Simulation summary

monoclinic hafnium oxide in P2_1/c, monoclinic, H-H pair (H_i–H_i), spin magnetic moments of 1 and 0 μB in charge states -1 and -2, respectively, metastable in charge state -2; HISS (remark: one charge is never the lowest (negative U); the pair isn't bound at some charges; one vibration describes it poorly; the host also self-traps holes; such values missed their lab check); luminescence band width at 0 K for capture of a hole by the defect with charge -2: 0.49 eV
4H-silicon carbide, substitutional Cu on the Si site (CuSi), at the h site of Si, total magnetic moment 3 μ_B for q = 0 and 2 μ_B for q = -1; HSE06 (remark: such values missed their lab check); 0 K emission peak width (FWHM) for capture of a CBM electron by the 0 charge state: 0.33 eV; luminescence band width at 0 K for capture of a hole by the defect with charge -1: 0.33 eV
Si (silicon), Hf interstitial (Hf_i), M_tot = 2 μ_B at q = +2, M_tot = 3 μ_B at q = +1; HISS (remark: the spin is unsure; such values missed their lab check); 0 K emission peak width (FWHM) for capture of a CBM electron by the +2 charge state: 0.11 eV; luminescence band width at 0 K for capture of a hole by the defect with charge +1: 0.12 eV
β-silicon nitride in P6_3/m, hexagonal, substitutional Ir on the Si site (IrSi), M_tot = 0 μ_B at q = +1, M_tot = 1 μ_B at q = 0; r2SCAN (remark: such values missed their lab check); 0 K emission peak width (FWHM) for capture of a CBM electron by the +1 charge state: 0.51 eV